Calculated properties

surface step Rh(CH$_{2}$CHCHCH$_{2}$)* + O* → Rh* + CH$_{2}$CHCHCH$_{2}$O* on a Rh(111) surface by rev-vdW-DF2 (remark: the saddle is only one stage's, and another may be higher; DFT didn't follow the whole path) => Rh-C distance in the transition state (breaking bond) 2.15 Å, C-O distance in the transition state (forming bond) 1.95 Å, magnitude of the transition state's imaginary frequency (rigid slab) 418 cm-1, net Bader charge on the adsorbate in the transition state -0.65 e, zero-point correction to the forward barrier -0.07 eV